Simulation summary

PW91 predicts that fcc titanium (remark: doubtful: it includes the strain energy of another functional's geometry) has a ΔE vs. HCP of 56.57 meV/atom.
MEAM (force field) predicts that face-centered cubic zirconium has a ΔE vs. HCP of 54.64 meV/atom.